DFT results

formula & system & method & remark & result \\
\hline
bare Ir(111) & tricarbonyl(trimethylenemethane)ruthenium adsorbed on a full inhibitor layer of aniline (bound by aniline → aniline*; 1.3 per nm²), less one molecule per cell,, 1.59 nm² cell & transition-state theory on r2SCAN+rVV10 & not checked against measurements; with estimated vibrations & Arrhenius activation energy for molecular desorption (250 °C) 3.48 eV; log10 of the pre-exponential for desorption of the adsorbed molecule without reaction, in s⁻¹, at 250 °C 18.9; base-10 logarithm of the rate constant for desorption of the intact molecule in s⁻¹ at 150 °C -22.6; base-10 logarithm of the rate constant for desorption of the intact molecule in s⁻¹ at 250 °C -14.6; base-10 logarithm of the rate constant for desorption of the intact molecule in s⁻¹ at 350 °C -9.3 \\
bare Ru(0001) surface & tetrakis(dimethylamido)hafnium adsorbed on a full inhibitor layer of 1,3-diisopropylimidazol-2-ylidene (bound by IiPr → C9H15N2* + ½ H2; 1.9 per nm²), supercell area of 1.57 nm² & transition-state theory on optB88-vdW//r2SCAN+rVV10 & not checked against measurements; with estimated vibrations & Arrhenius activation energy for molecular desorption (250 °C) 0.84 eV; base-10 logarithm of the rate constant for desorption of the intact molecule in s⁻¹ at 150 °C 9.1; base-10 logarithm of the rate constant for desorption of the intact molecule in s⁻¹ at 250 °C 11.0; base-10 logarithm of the rate constant for desorption of the intact molecule in s⁻¹ at 350 °C 12.3 \\
molybdenum (110) surface with an ordered (2×1) oxygen adlayer in three-fold hollows at half-monolayer coverage & MoO2Cl2 adsorbed, supercell area of 1.12 nm² & transition-state theory on optB88-vdW//r2SCAN+rVV10 & not checked against measurements; a bond of the adsorbed molecule is much longer than in the gas & Arrhenius activation energy for molecular desorption (250 °C) 2.09 eV; base-10 logarithm of the rate constant for desorption of the intact molecule in s⁻¹ at 150 °C -6.7; base-10 logarithm of the rate constant for desorption of the intact molecule in s⁻¹ at 250 °C -1.9; base-10 logarithm of the rate constant for desorption of the intact molecule in s⁻¹ at 350 °C 1.3; base-10 logarithm of the rate constant for desorption of the intact molecule in s⁻¹ at 450 °C 3.6 \\
a-HfO2 with an OH site density of 6.7 sites/nm² & dimethylbis(methylcyclopentadienyl)hafnium adsorbed on a full inhibitor layer of acetylacetone (enol) (bound by Hacac + OH* → C5H7O2* + H2O; 3.3 per nm²), supercell area of 1.19 nm² & transition-state theory on optB88-vdW//r2SCAN+rVV10 & not checked against measurements; one patch of a glass that a learned potential made; with estimated vibrations & Arrhenius activation energy for molecular desorption (250 °C) 0.84 eV; base-10 logarithm of the rate constant for desorption of the intact molecule in s⁻¹ at 150 °C 8.3; base-10 logarithm of the rate constant for desorption of the intact molecule in s⁻¹ at 250 °C 10.2; base-10 logarithm of the rate constant for desorption of the intact molecule in s⁻¹ at 350 °C 11.5 \\
amorphous MoO3 slab with a surface OH density of 4.1 per nm², modeling the native oxide on molybdenum & (1-ethyl-1,4-cyclohexadiene)(ethylbenzene)ruthenium adsorbed, supercell area of 1.46 nm² & transition-state theory on HSE06-D3(BJ)//r2SCAN+rVV10 & not checked against measurements; one patch of a glass that a learned potential made & Arrhenius activation energy for molecular desorption (250 °C) 1.99 eV; base-10 logarithm of the rate constant for desorption of the intact molecule in s⁻¹ at 150 °C -4.8; base-10 logarithm of the rate constant for desorption of the intact molecule in s⁻¹ at 250 °C -0.3; base-10 logarithm of the rate constant for desorption of the intact molecule in s⁻¹ at 350 °C 2.8; base-10 logarithm of the rate constant for desorption of the intact molecule in s⁻¹ at 450 °C 5.0 \\
bare TiN(100) & bis(cyclopentadienyl)nickel adsorbed, 1.16 nm² cell & transition-state theory on optB88-vdW//r2SCAN+rVV10 & not checked against measurements; the adsorbed molecule has a nearly broken bond & Arrhenius activation energy for molecular desorption (250 °C) 2.08 eV; base-10 logarithm of the rate constant for desorption of the intact molecule in s⁻¹ at 150 °C -8.0; base-10 logarithm of the rate constant for desorption of the intact molecule in s⁻¹ at 250 °C -3.2; base-10 logarithm of the rate constant for desorption of the intact molecule in s⁻¹ at 350 °C 0.0; base-10 logarithm of the rate constant for desorption of the intact molecule in s⁻¹ at 450 °C 2.3 \\
bare cubic TaN(100), distorted & trimethoxy(propyl)silane adsorbed, 1.54 nm² cell & transition-state theory on optB88-vdW//r2SCAN+rVV10 & not checked against measurements; a structure isn't fully relaxed; its electronic state is in doubt; the ideal slab's distortion is peculiar to this cell & Arrhenius activation energy for molecular desorption (250 °C) 2.94 eV; base-10 logarithm of the rate constant for desorption of the intact molecule in s⁻¹ at 150 °C -13.2; base-10 logarithm of the rate constant for desorption of the intact molecule in s⁻¹ at 250 °C -6.5; base-10 logarithm of the rate constant for desorption of the intact molecule in s⁻¹ at 350 °C -1.9; base-10 logarithm of the rate constant for desorption of the intact molecule in s⁻¹ at 450 °C 1.3 \\
amorphous SiO2 with 4.1 OH per nm² & HfCl4 adsorbed on a full inhibitor layer of phenol (bound by phenol + OH* → C6H5O* + H2O; 4.1 per nm²), less one molecule per cell,, 1.45 nm² cell & transition-state theory on r2SCAN+rVV10 & not checked against measurements; one patch of a glass that a learned potential made; the slab has a lower form; with estimated vibrations & Arrhenius activation energy for molecular desorption (250 °C) 0.52 eV; log10 of the pre-exponential for desorption of the adsorbed molecule without reaction, in s⁻¹, at 250 °C 16.5; base-10 logarithm of the rate constant for desorption of the intact molecule in s⁻¹ at 150 °C 10.3; base-10 logarithm of the rate constant for desorption of the intact molecule in s⁻¹ at 250 °C 11.5; base-10 logarithm of the rate constant for desorption of the intact molecule in s⁻¹ at 350 °C 12.3 \\
Si(100)-2×1 fully covered by H–Si–Si–NH2 dimers with the same orientation along the row & tetrakis(ethylmethylamido)hafnium adsorbed, supercell area of 1.18 nm² & transition-state theory on r2SCAN+rVV10 & not checked against measurements; crowded by its periodic images & Arrhenius activation energy for molecular desorption (250 °C) 0.87 eV; log10 of the pre-exponential for desorption of the adsorbed molecule without reaction, in s⁻¹, at 250 °C 21.2; base-10 logarithm of the rate constant for desorption of the intact molecule in s⁻¹ at 150 °C 10.7; base-10 logarithm of the rate constant for desorption of the intact molecule in s⁻¹ at 250 °C 12.7 \\
clean C54-TiSi2(001) surface & (benzene)(1,3-cyclohexadiene)ruthenium adsorbed, supercell area of 1.57 nm² & transition-state theory on optB88-vdW//r2SCAN+rVV10 & not checked against measurements; the adsorbed molecule has a nearly broken bond; the slab has a lower form & Arrhenius activation energy for molecular desorption (250 °C) 3.07 eV; base-10 logarithm of the rate constant for desorption of the intact molecule in s⁻¹ at 150 °C -17.5; base-10 logarithm of the rate constant for desorption of the intact molecule in s⁻¹ at 250 °C -10.5; base-10 logarithm of the rate constant for desorption of the intact molecule in s⁻¹ at 350 °C -5.8; base-10 logarithm of the rate constant for desorption of the intact molecule in s⁻¹ at 450 °C -2.4 \\
bare (010) surface plane of NiSi (Pnma indexing, shortest cell edge along b) & MoO2Cl2 adsorbed on a full inhibitor layer of butanethiol (bound by BuSH → C4H9S* + H*; 4.4 per nm²), less one molecule per cell,, supercell area of 1.13 nm² & transition-state theory on optB88-vdW//r2SCAN+rVV10 & not checked against measurements; it binds more strongly between the inhibitors; the reference layer relaxed to a lower form; the slab has a lower form; with estimated vibrations & Arrhenius activation energy for molecular desorption (400 °C) 0.60 eV; base-10 logarithm of the rate constant for desorption of the intact molecule in s⁻¹ at 250 °C 10.6; base-10 logarithm of the rate constant for desorption of the intact molecule in s⁻¹ at 400 °C 12.0; base-10 logarithm of the rate constant for desorption of the intact molecule in s⁻¹ at 550 °C 12.7 \\
bare Pt(111) surface & bis(acetylacetonato)dicarbonylruthenium adsorbed, supercell area of 1.67 nm² & transition-state theory on rev-vdW-DF2//r2SCAN+rVV10 & this method missed its lab check on desorption; its electronic state is in doubt; the adsorbed molecule has a nearly broken bond & Arrhenius activation energy for molecular desorption (250 °C) 2.30 eV; base-10 logarithm of the rate constant for desorption of the intact molecule in s⁻¹ at 150 °C -6.3; base-10 logarithm of the rate constant for desorption of the intact molecule in s⁻¹ at 250 °C -1.0; base-10 logarithm of the rate constant for desorption of the intact molecule in s⁻¹ at 350 °C 2.5; base-10 logarithm of the rate constant for desorption of the intact molecule in s⁻¹ at 450 °C 5.1 \\
bare W(110) surface & Mo(C6H6)2 adsorbed on a full inhibitor layer of aniline (bound by aniline → C6H6N* + ½ H2; 2.7 per nm²), less one molecule per cell,, supercell area of 1.48 nm² & transition-state theory on optB88-vdW//r2SCAN+rVV10 & not checked against measurements; a structure isn't fully relaxed; with estimated vibrations & Arrhenius activation energy for molecular desorption (250 °C) 1.10 eV; base-10 logarithm of the rate constant for desorption of the intact molecule in s⁻¹ at 150 °C 4.5; base-10 logarithm of the rate constant for desorption of the intact molecule in s⁻¹ at 250 °C 7.0; base-10 logarithm of the rate constant for desorption of the intact molecule in s⁻¹ at 350 °C 8.7 \\
bare a-Al2O3 & bis(cyclopentadienyl)ruthenium adsorbed, supercell area of 1.11 nm² & transition-state theory on rev-vdW-DF2//r2SCAN+rVV10 & this method missed its lab check on desorption; includes a rearrangement of the surface; one patch of a glass that a learned potential made & Arrhenius activation energy for molecular desorption (250 °C) 1.04 eV; base-10 logarithm of the rate constant for desorption of the intact molecule in s⁻¹ at 150 °C 4.8; base-10 logarithm of the rate constant for desorption of the intact molecule in s⁻¹ at 250 °C 7.2; base-10 logarithm of the rate constant for desorption of the intact molecule in s⁻¹ at 350 °C 8.8; base-10 logarithm of the rate constant for desorption of the intact molecule in s⁻¹ at 450 °C 9.9 \\
bare Cu(111) & bis(hexafluoroacetylacetonato)copper adsorbed on a full inhibitor layer of butanethiol (bound by BuSH → C4H9S* + ½ H2; 6.1 per nm²), 1.48 nm² cell & transition-state theory on optB88-vdW//r2SCAN+rVV10 & not checked against measurements; with estimated vibrations & Arrhenius activation energy for molecular desorption (250 °C) 1.39 eV; base-10 logarithm of the rate constant for desorption of the intact molecule in s⁻¹ at 150 °C 2.3; base-10 logarithm of the rate constant for desorption of the intact molecule in s⁻¹ at 250 °C 5.4; base-10 logarithm of the rate constant for desorption of the intact molecule in s⁻¹ at 350 °C 7.6 \\
bare Ta(110) & (dimethylamino)trimethylsilane adsorbed, 1.23 nm² cell & transition-state theory on rev-vdW-DF2//r2SCAN+rVV10 & this method missed its lab check on desorption & Arrhenius activation energy for molecular desorption (250 °C) 0.88 eV; base-10 logarithm of the rate constant for desorption of the intact molecule in s⁻¹ at 150 °C 7.9; base-10 logarithm of the rate constant for desorption of the intact molecule in s⁻¹ at 250 °C 9.9; base-10 logarithm of the rate constant for desorption of the intact molecule in s⁻¹ at 350 °C 11.3; base-10 logarithm of the rate constant for desorption of the intact molecule in s⁻¹ at 450 °C 12.2 \\
bare CoSi2(111), ending in a Si-Co-Si trilayer & MoCl5 adsorbed on a full inhibitor layer of (dimethylamino)trimethylsilane (bound by SiMe3(NMe2) → SiC5H14N* + H*; 2.7 per nm²), less one molecule per cell,, 1.10 nm² cell & transition-state theory on optB88-vdW//r2SCAN+rVV10 & not checked against measurements; the adsorbed precursor is ionized, so this holds only at about one per cell; with estimated vibrations & Arrhenius activation energy for molecular desorption (400 °C) 1.42 eV; base-10 logarithm of the rate constant for desorption of the intact molecule in s⁻¹ at 250 °C 3.1; base-10 logarithm of the rate constant for desorption of the intact molecule in s⁻¹ at 400 °C 6.2; base-10 logarithm of the rate constant for desorption of the intact molecule in s⁻¹ at 550 °C 8.1 \\
Cu2O(100) with 5.6 bridging OH per nm² (a model of copper's native oxide), carrying the product of MoCp2H2 → MoH(C5H5)2* + H* & H2 adsorbed, 1.43 nm² cell & transition-state theory on r2SCAN+rVV10 & not checked against measurements & Arrhenius activation energy for molecular desorption (250 °C) 0.00 eV; log10 of the pre-exponential for desorption of the adsorbed molecule without reaction, in s⁻¹, at 250 °C 12.4; base-10 logarithm of the rate constant for desorption of the intact molecule in s⁻¹ at 150 °C 12.3; base-10 logarithm of the rate constant for desorption of the intact molecule in s⁻¹ at 250 °C 12.3; base-10 logarithm of the rate constant for desorption of the intact molecule in s⁻¹ at 350 °C 12.3; base-10 logarithm of the rate constant for desorption of the intact molecule in s⁻¹ at 450 °C 12.3 \\
amorphous WO3 with 4.1 OH/nm² (model of the native oxide on W) & MoCl5 adsorbed on a full inhibitor layer of 3-hexyne (bound by hexyne + H* → C6H11*; 2.7 per nm²), supercell area of 1.46 nm² & transition-state theory on HSE06-D3(BJ)//r2SCAN+rVV10 & not checked against measurements; one patch of a glass that a learned potential made; with estimated vibrations & Arrhenius activation energy for molecular desorption (400 °C) 0.72 eV; base-10 logarithm of the rate constant for desorption of the intact molecule in s⁻¹ at 250 °C 9.6; base-10 logarithm of the rate constant for desorption of the intact molecule in s⁻¹ at 400 °C 11.2; base-10 logarithm of the rate constant for desorption of the intact molecule in s⁻¹ at 550 °C 12.1 \\